{"compound": "L-LiTa3O8(1 0 2) surface", "method": "r²SCAN", "surface energy [J/m2]": 1.14}
{"compound": "rhombohedral Sc2GeTe4", "space_group": "R-3m", "system": "temperature: 600, bands: hse06, carriers: holes, doping: 19", "method": "r2SCAN's bands fitted to HSE06's (with spin-orbit coupling)", "band gap of the bands used, in HSE06 with spin-orbit coupling [eV]": 1.10}